GaAlB2N4 (P3m1), lead substitutional on gallium (site 2 of 2), 25% Pb
functional: LDA
remark: doubtful
net μ_spin per cell: 0.411 μ_B
maximum atom-resolved spin moment: 0.056 μ_B